Calculated properties

## diamond cubic silicon, Ge–N complex (Ge_{Si}–Nᵢ), charge +1, Cs symmetry, local vibrational mode: the 2nd highest of 2
DFT-r2SCAN results
wave number within the harmonic approximation: 815 1/cm
harmonic vibrational frequency (64-site supercell, single k-point): 829 1/cm
harmonic frequency ω with nitrogen-15 substituted for the defect's nitrogen-14 atom: 793 1/cm

## SiO₂ (amorphous, surface OH: 4.1 nm⁻²), band of the O-H stretch of OH bonded to Si (2 modes per cell) at the reacting site before the step O-H* + Hf(NEtMe)4 → O-Hf(NEtMe)3* + HNEtMe, cell covering 1.5 square nanometres
r2SCAN+rVV10 results
remark: such values missed their lab check in r2SCAN+rVV10; one small patch, and a learned potential made the glass
harmonic vibrational frequency (intensity-weighted average): 3843 1/cm
anharmonic wavenumber estimated from a Morse potential: 3657 1/cm
harmonic wavenumber after deuteration (H → D): 2799 1/cm